## Zr2AuH2 [I4/mmm], temperature: 300
PET-OMAD, anharmonic (SCPH), static frequency at 300 K (on a structure that the potential relaxed and DFT didn't) results
static SCPH frequency of the lowest zone-center optical mode at 300 K using an MLIP: 101 cm^-1